DFT results

Ti8CoZn3 (P4/mmm), +4.5% shear strain between [110] and [001] | BEEF-vdW | magnetization M 0.03 μB/atom
orthorhombic Gd3AsO7 (C2221) | GGA-PBEsol | magnetization M 1.91 μB/atom